ordered PbS0.6Se0.4 (space group Fmmm), Te atom occupying a S lattice site (site 1 of 2), 1 out of 9 by r²SCAN => unit-cell parameter a 6.092 Å, b 6.124 Å, unit-cell edge length c 30.43 Å, average bond length at the dopant site (6 nearest neighbors) 3.141 Å, change in average atomic volume 1.982 %